Simulation summary

| crystal | space group | system | theory | remark | result |
|---|---|---|---|---|---|
| γ-CuTi-type TiAg | - | Cd incorporated on the Ti sublattice, 1 out of 16 | vdW-DF2 | - | N(E) within ~0.4 eV of E_F 0.658 states/eV per atom |
| Fe-Ir compound Fe3Ir | R-3m, #166 | (0001) surface, 3.4 Å thick layer | HSE06 | - | net magnetic moment μ 2.5 μB per atom |
| titanium vanadium oxide (TiVO3) | P2_1/m, #11 | (100) surface, 9.1 Å thick layer | r2SCAN | - | N(E) within ~0.2 eV of E_F 0.372 states/eV per atom; spin polarization near the Fermi level 73.81 %; largest single-site spin moment (m_max) 1.943 μB |
| Zn2Si3O8 | C2/m, #12 | neutral Si on the Zn site, vs. pure elements, 26 atoms/cell | HSE06 | doubtful: it includes the strain energy of another functional's geometry | formation enthalpy 1.5 eV |
| Ta-Pt-In compound Ta2Pt9In | P4/mmm, #123 | Mo incorporated on the Ta sublattice, 1 out of 4 | r2SCAN | - | unit-cell parameter a 3.983 Å; length of lattice vector c 11.97 Å; ⟨d⟩ from the doped site to its 12 NNs 2.804 Å; relative change in volume per atom -0.172 % |
| tungsten arsenide (W2As3) | C2/m, #12 | Co incorporated on the W sublattice (6-fold site), 1 out of 12 | r2SCAN | - | unit-cell parameter a 13.18 Å; cell parameter along the b axis 3.355 Å; length of lattice vector c 9.504 Å; ⟨d⟩ from the doped site to its 6 NNs 2.464 Å; relative change in volume per atom -1.115 % |
| La2WN4 | Fddd | - | PET-MAD-S 1.6+D3(BJ) (machine-learned potential) | - | Hill shear modulus 36.25 GPa; E_VRH 99.22 GPa; VRH Poisson's ratio 0.368; longitudinal wave speed c_L in a polycrystal 4.878 km/s; S-wave velocity of the polycrystalline material 2.227 km/s; elastic Debye temperature θ_D 291.8 K |
| NbVC | C2/m | (010) surface, 6.0 Å film | HSE06 | - | N(E) within ~0.2 eV of E_F 0.470 states/eV per atom |
| D022 TaPd3 | I4/mmm, #139 | Re incorporated on the Pd sublattice (site 1 of 2), 1 out of 27 | r2SCAN | - | unit-cell parameter a 3.892 Å; length of lattice vector c 8.033 Å; ⟨d⟩ from the doped site to its 12 NNs 2.766 Å; relative change in volume per atom 0.209 % |
| lutetium yttrium oxide (LuYO4) | Cm, #8 | (010) surface, 3.6 Å thick layer | PBEsol | - | EA 2.0 eV |
| scandium indium gallium nitride (ScIn6GaN8) | C2/m, #12 | neutral N vacancy (site 4 of 4), vs. pure elements, 32 atoms/cell | HSE06 | doubtful: it includes the strain energy of another functional's geometry | formation enthalpy 1.9 eV |
| silver oxide (Ag3O4) | P2_1/c, #14 | (010) surface, 4.6 Å thick layer | vdW-DF-C09 | - | N(E) within ~0.2 eV of E_F 0.872 states/eV per atom |